First-principles data

perovskite YScO3 by SevenNet-0 (machine-learned potential) -> total energy with respect to the P2/m structure -96.08 meV atom⁻¹
CoCu (Pm-3m) by r²SCAN (remark: doubtful: it includes the strain energy of another functional's geometry) -> total energy with respect to the P2/m structure 182.2 meV atom⁻¹